With r2SCAN meta-GGA, we obtain for Cu2AuAlSe4 (I-42m) a mean Bader basin volume (Cu) of 14.6 Å³, a mean Bader basin volume (Au) of 25.2 Å³, a mean Bader basin volume (Al) of 6.5 Å³ and a mean Bader basin volume (Se) of 29.1 Å³.

With r²SCAN+rVV10, we obtain for Y6BiP2Se3 (#12) a mean Bader basin volume (Y) of 15.9 Å³, a mean Bader basin volume (Bi) of 39.0 Å³, a mean Bader basin volume (P) of 31.4 Å³ and a mean Bader basin volume (Se) of 32.8 Å³.

Calculations on Ag8Zn2Al (C2/m) with r2SCAN meta-GGA yield a mean Bader basin volume (Ag) of 17.8 Å³, a mean Bader basin volume (Zn) of 13.6 Å³ and a mean Bader basin volume (Al) of 11.7 Å³.

With r²SCAN+rVV10, we obtain for C14H13BClF2N3O (#2) a mean Bader basin volume (F) of 15.8 Å³.

With r²SCAN+rVV10, we obtain for the bismuth indium tin telluride BiInSn2Te5 (#36) a mean Bader basin volume (Bi) of 26.2 Å³, a mean Bader basin volume (In) of 22.8 Å³, a mean Bader basin volume (Sn) of 29.1 Å³ and a mean Bader basin volume (Te) of 39.4 Å³.

Calculations on the Y-Ag-In compound Y2AgIn (#123) with r2SCAN meta-GGA yield a mean Bader basin volume (Y) of 17.7 Å³, a mean Bader basin volume (Ag) of 30.6 Å³ and a mean Bader basin volume (In) of 35.0 Å³.

With r2SCAN meta-GGA, we obtain for the rubidium lithium rhodium fluoride Rb2LiRh3F12 (#166) a mean Bader basin volume (Rb) of 29.4 Å³, a mean Bader basin volume (Li) of 2.9 Å³, a mean Bader basin volume (Rh) of 12.1 Å³ and a mean Bader basin volume (F) of 14.2 Å³.

Calculations on CaCo2(PO4)2 (C2/c) with r²SCAN+U yield a mean Bader basin volume (Ca) of 12.1 Å³, a mean Bader basin volume (Co) of 10.4 Å³, a mean Bader basin volume (P) of 2.8 Å³ and a mean Bader basin volume (O) of 14.9 Å³.

Calculations on the Nb-Ir-Zn compound NbIr4Zn3 (#123) with r2SCAN meta-GGA yield a mean Bader basin volume (Nb) of 11.2 Å³, a mean Bader basin volume (Ir) of 18.2 Å³ and a mean Bader basin volume (Zn) of 9.8 Å³.

Calculations on the lanthanum ruthenium arsenide LaRu2As2 (#129) with r2SCAN meta-GGA yield a mean Bader basin volume (La) of 20.4 Å³, a mean Bader basin volume (Ru) of 18.3 Å³ and a mean Bader basin volume (As) of 17.6 Å³.

Calculations on the Mo-Pt-Zn compound Mo2Pt9Zn (#123) with r2SCAN meta-GGA yield a mean Bader basin volume (Mo) of 12.3 Å³, a mean Bader basin volume (Pt) of 16.3 Å³ and a mean Bader basin volume (Zn) of 10.2 Å³.

Calculations on C6H16Br2GeP2 (#15) with r²SCAN+rVV10 yield a mean Bader basin volume (Ge) of 25.3 Å³, a mean Bader basin volume (C) of 12.0 Å³, a mean Bader basin volume (P) of 11.4 Å³, a mean Bader basin volume (H) of 6.3 Å³ and a mean Bader basin volume (Br) of 38.8 Å³.